Crystal & Symmetry & System & Functional & Remark & Density of states within about 0.2 eV of the Fermi level [states/eV per atom] \\
\hline
YbTl3 & - & (111) film, about 8 Å thick, with Pb for the outermost Tl & r²SCAN & doubtful & 0.183 \\
Ti8Zn (100) surface & No. 139 & 8.6 Å film & vdW-DF2 & - & 1.569 \\
Ta5W (110) surface & No. 123 & 6.9 Å film & HSE & - & 0.909 \\
ScIrAl2 & No. 63 & - & r2SCAN+SOC & - & 0.514 \\